Crystal, Space group, System, Method, Remark, Result
CuAu-type In₀.₅Ga₀.₅As, -, "vacancy–Si defect pair (Vac_Ga–Si_In), ordered alloy phase", DFT-HSE06, Si_In–v_Ga(0) may not be converged; Si_In–v_Ga can rearrange into a lower defect; v_Ga can rearrange into a lower defect, pairing energy (energy cost of separating the pair) for (Si_In–Vac_Ga)× formed from Si_In• + Vac_Ga′ 0.41 eV
indium gallium zinc oxide (InGaZnO₄), P2/m, "vacancy–vacancy defect pair (Vac_O–Vac_Ga), ordered alloy phase", PBE0, v_Ga can rearrange into a lower defect, pairing energy (energy cost of separating the pair) for (Vac_Ga–Vac_O)′ formed from Vac_Ga′′′ + Vac_O•• 3.11 eV
3C-SiC, F-43m, vacancy of Si next to interstitial H, DFT-r2SCAN, v_Si–H_i(+1) can rearrange into a lower defect; v_Si–H_i can rearrange into a lower defect; v_Si can rearrange into a lower defect, pairing energy (energy cost of separating the pair) for (Vac_Si–Hᵢ)• formed from Vac_Si× + Hᵢ• 2.81 eV
beta-Ga2O3, C2/m, F on O's site next to interstitial O, DFT-HSE06, F_O–O_i(0) has rearranged away from the named sites, pairing energy (energy cost of separating the pair) for neutral defects 1.89 eV
diamond (C), -, C–Al defect pair (Cᵢ–Al_C), DFT-HSE06, -, pairing energy (energy cost of separating the pair) for Fermi level in the middle of the gap 1.46 eV; pairing energy (energy cost of separating the pair) for neutral defects 3.08 eV
2H-WSe₂, -, Ta–P defect pair (Ta_W–P_Se), DFT-HSE06, -, pairing energy (energy cost of separating the pair) for (P_Se–Ta_W)× formed from P_Se× + Ta_W′ + h⁺ 0.03 eV; pairing energy (energy cost of separating the pair) for (P_Se–Ta_W)′ formed from P_Se× + Ta_W′ -0.16 eV; pairing energy (energy cost of separating the pair) for (P_Se–Ta_W)′′ formed from P_Se′ + Ta_W′ -0.65 eV
monoclinic HfO₂, P2₁/c, Zr–Ba defect pair (Zr_Hf–Ba_Hf), DFT-HSE06, the host may rearrange around Ba_Hf–Zr_Hf(+1); a lower state of Ba_Hf–Zr_Hf(+1) may be missing; the host may rearrange around Ba_Hf(+1); a lower state of Ba_Hf(+1) may be missing, pairing energy (energy cost of separating the pair) for Fermi level at the host's own trapped hole's level -0.02 eV
diamond-cubic Ge, -, Si–B defect pair (Si_Ge–B_Ge), DFT-HSE06, -, pairing energy (energy cost of separating the pair) for Fermi level at the valence band maximum 0.02 eV; pairing energy (energy cost of separating the pair) for Fermi level in the middle of the gap 0.02 eV; pairing energy (energy cost of separating the pair) for Fermi level at the conduction band minimum 0.02 eV; pairing energy (energy cost of separating the pair) for neutral defects 0.02 eV
α-Al2O3, R-3c, La on Al's site next to interstitial H, DFT-r2SCAN, the host may rearrange around La_Al–H_i(+3), pairing energy (energy cost of separating the pair) for (La_Al–Hᵢ)••• formed from La_Al•• + Hᵢ• -0.31 eV
monoclinic ZrO2, P21/c, Cl on O's site next to Si on Zr's site, DFT-HSE06, Cl_O–Si_Zr(+5) can rearrange into a lower defect; Cl_O–Si_Zr(+5) may not be converged; the host may rearrange around Cl_O–Si_Zr(+5); the host may rearrange around Cl_O(+3), pairing energy (energy cost of separating the pair) for Fermi level at the host's own trapped hole's level 0.97 eV
diamond cubic Si, -, Si–As defect pair (Siᵢ–As_Si), DFT-HSE06, As_Si–Si_i(0) has rearranged away from the named sites, pairing energy (energy cost of separating the pair) for Fermi level in the middle of the gap 0.28 eV; pairing energy (energy cost of separating the pair) for neutral defects 1.02 eV
wurtzite GaN, -, Sn–C defect pair (Sn_Ga–C_N), DFT-r2SCAN, -, pairing energy (energy cost of separating the pair) for (C_N–Sn_Ga)• formed from C_N× + Sn_Ga• 0.31 eV; pairing energy (energy cost of separating the pair) for (C_N–Sn_Ga)× formed from C_N′ + Sn_Ga• 0.83 eV
h-BN, P6₃/mmc, vacancy–N defect pair (Vac_B–N_B), DFT-r2SCAN, N_B–v_B(+2) may not be converged; N_B(+2) may not be converged; v_B can rearrange into a lower defect, pairing energy (energy cost of separating the pair) for (N_B–Vac_B)•• formed from N_B•• + Vac_B× 3.53 eV
wurtzite ZnO, P63mc, Li on Zn's site next to N on O's site, DFT-r2SCAN, the host may rearrange around Li_Zn–N_O(+2); Li_Zn probably holds its hole too weakly here; the host may rearrange around N_O(+3), pairing energy (energy cost of separating the pair) for (Li_Zn–N_O)•• formed from Li_Zn′ + N_O••• 2.19 eV
zircon-type HfSiO₄, -, vacancy–P defect pair (Vac_Hf–P_Si), DFT-r2SCAN, the host may rearrange around P_Si–v_Hf(+1); P_Si–v_Hf can rearrange into a lower defect, pairing energy (energy cost of separating the pair) for (P_Si–Vac_Hf)• formed from P_Si• + Vac_Hf× 0.55 eV
MgO, Fm-3m, vacancy of O next to interstitial H, PBE0, the atom fills the vacancy, pairing energy (energy cost of separating the pair) for (Vac_O–Hᵢ)• formed from Vac_O× + Hᵢ• 3.99 eV